Calculated properties

RhNi4Al5 in P3m1, at 2 GPa; DFT-r2SCAN; electronic density of states near the Fermi level (within about 0.2 eV): 0.547 states/eV per atom
CdZnSe2 in Amm2, orthorhombic; DFT-PBEsol; electronic density of states near the Fermi level (within about 0.2 eV): 0.148 states/eV per atom
Nb3Mo2Cu in P4/mmm, tetragonal; DFT (LDA); electronic density of states near the Fermi level (within about 0.2 eV): 0.784 states/eV per atom
MoMnIrGe in F-43m, cubic, uniaxially strained by -2% along [001]; DFT-PBEsol (remark: doubtful); electronic density of states near the Fermi level (within about 0.2 eV): 0.338 states/eV per atom; average Fermi velocity: 3.386 10⁵ m/s; spin polarization around the Fermi energy: 43.22 %; maximum local spin moment: 2.618 μ_B; MAE (positive for easy axis): -0.078 meV/atom; uniaxial magnetocrystalline anisotropy constant Ku (positive for easy axis): -0.915 MJ/m³
WPd6Ga in P4/mmm, tetragonal; TM; electronic density of states near the Fermi level (within about 0.2 eV): 0.705 states/eV per atom
HfIrFeB2 in I-4m2, tetragonal; DFT-HSE06; electronic density of states near the Fermi level (within about 0.2 eV): 0.335 states/eV per atom
PdNb2Se6 in C2/m, monoclinic, (100) in-plane biaxial strain of -0.5%; r2SCAN+D3(BJ); electronic density of states near the Fermi level (within about 0.2 eV): 0.152 states/eV per atom; energy difference ΔE with respect to the unstrained lattice: 0.387 meV/atom; average of the two in-plane principal stresses (tension taken as positive): -0.577 GPa
MgY2Ag in P4mm, tetragonal; DFT-r2SCAN; electronic density of states near the Fermi level (within about 0.2 eV): 1.230 states/eV per atom; average Fermi velocity: 2.575 10⁵ m/s; total energy with respect to the P4/mmm structure: 108.6 meV/atom
Sc2SiO in R-3m, rhombohedral; optB88-vdW; electronic density of states near the Fermi level (within about 0.2 eV): 0.499 states/eV per atom; average Fermi velocity: 4.200 10⁵ m/s
Ni7Pd2 in P-31m, trigonal; DFT-PBEsol; electronic density of states near the Fermi level (within about 0.2 eV): 1.677 states/eV per atom; spin polarization around the Fermi energy: -79.02 %; maximum local spin moment: 0.690 μ_B
Y2Zr2Rh3 in R-3m, rhombohedral; rMS-RPBEl; electronic density of states near the Fermi level (within about 0.2 eV): 0.604 states/eV per atom
Pd6IrPt in P4/mmm, tetragonal; LDA (VWN); electronic density of states near the Fermi level (within about 0.2 eV): 1.744 states/eV per atom
NbPt3 in Pmmn, -0.5% biaxial strain in the (100) plane; TM; electronic density of states near the Fermi level (within about 0.2 eV): 0.601 states/eV per atom
tetrataenite (NiFe), shear strain of +2.25% between the [001] and [110] directions; DFT-HSE06; electronic density of states near the Fermi level (within about 0.2 eV): 0.440 states/eV per atom; spin polarization around the Fermi energy: -55.54 %; maximum local spin moment: 3.161 μ_B; vs lab value: unstrained Fe0.5Ni0.5 (alloy, Fm-3m): ordered moment = 2.54 μB (single crystal, for Fe, 300 K, disordered, neutron scattering)
NbSnPtTe6 in R3, rhombohedral, +2% biaxial strain parallel to (0001), zero out-of-plane strain; rVV10; electronic density of states near the Fermi level (within about 0.2 eV): 0.506 states/eV per atom; energy difference ΔE with respect to the unstrained lattice: 7.282 meV/atom; average of the two in-plane principal stresses (tension taken as positive): 1.831 GPa
CdLi4As2 in R-3m; DFT (LDA); electronic density of states near the Fermi level (within about 0.2 eV): 0.098 states/eV per atom
Mn4NiC2As in P-6m2, hexagonal, (11-20) in-plane biaxial strain of -0.8%; DFT-HSE06; electronic density of states near the Fermi level (within about 0.2 eV): 0.324 states/eV per atom; spin polarization around the Fermi energy: -35.88 %; maximum local spin moment: 2.807 μ_B
LaAg2Ga2 in I4/mmm, tetragonal; PBEsol+U+SOC; electronic density of states near the Fermi level (within about 0.2 eV): 0.558 states/eV per atom
VPt4Ge3 in I4/mmm, on the lattice of VRu4Ge3; DFT-PBEsol; electronic density of states near the Fermi level (within about 0.2 eV): 0.673 states/eV per atom; spin polarization around the Fermi energy: 48.49 %; maximum local spin moment: 1.487 μ_B; uniaxial magnetocrystalline anisotropy constant Ku (positive for easy axis): 0.392 MJ/m³; mL (most magnetic element): 0.040 μ_B
CaIrO3 (calcium iridate) in P6322, hexagonal, (0001) in-plane biaxial strain of +0.5%; DFT-HSE06; electronic density of states near the Fermi level (within about 0.2 eV): 0.385 states/eV per atom; energy difference ΔE with respect to the unstrained lattice: 0.432 meV/atom; average of the two in-plane principal stresses (tension taken as positive): 0.999 GPa
A15 V3Au, uniaxially strained by -0.5% along [001]; DFT-HSE06; electronic density of states near the Fermi level (within about 0.2 eV): 0.590 states/eV per atom
CaPdCuGa2 in I-4m2, tetragonal; DFT-HSE06; electronic density of states near the Fermi level (within about 0.2 eV): 0.342 states/eV per atom
Ni3AgIn4 in Im-3m, cubic, shear strain of +2.25% between the [001] and [110] directions; DFT (LDA); electronic density of states near the Fermi level (within about 0.2 eV): 0.390 states/eV per atom
Au2CdZn in P4/mmm, tetragonal, initial symmetry P4/mmm; DFT-r2SCAN; electronic density of states near the Fermi level (within about 0.2 eV): 0.227 states/eV per atom; average Fermi velocity: 13.47 10⁵ m/s
Zr3MoC4 in R-3m, rhombohedral; DFT-HSE06; electronic density of states near the Fermi level (within about 0.2 eV): 0.173 states/eV per atom
AlSn in P-6m2, on the lattice of InSn; DFT-r2SCAN; electronic density of states near the Fermi level (within about 0.2 eV): 0.482 states/eV per atom
WNi4Ag3 in I4/mmm, on the lattice of WPt4Ag3; optB88-vdW; electronic density of states near the Fermi level (within about 0.2 eV): 0.695 states/eV per atom
Sc3As2Te in P-3m1; HSE12s; electronic density of states near the Fermi level (within about 0.2 eV): 0.231 states/eV per atom
RhNi4 in I4/mmm, tetragonal, (001) in-plane biaxial strain of +1%; DFT-PBEsol; electronic density of states near the Fermi level (within about 0.2 eV): 1.669 states/eV per atom; spin polarization around the Fermi energy: -52.15 %; maximum local spin moment: 0.664 μ_B; mL (most magnetic element): 0.052 μ_B; energy difference ΔE with respect to the unstrained lattice: 1.846 meV/atom; average of the two in-plane principal stresses (tension taken as positive): 2.543 GPa
CoIrGeSi3 in R3m, rhombohedral; r2SCAN-L; electronic density of states near the Fermi level (within about 0.2 eV): 0.331 states/eV per atom
CsKTl2Pb2 in P4mm, tetragonal; DFT-PBEsol (remark: doubtful: the k-mesh, or the interpolation on it, may be too coarse); electronic density of states near the Fermi level (within about 0.2 eV): 0.339 states/eV per atom
MoSiC2 in P-4m2, tetragonal, at p = 2.5 GPa; DFT-r2SCAN; electronic density of states near the Fermi level (within about 0.2 eV): 0.688 states/eV per atom; average Fermi velocity: 3.815 10⁵ m/s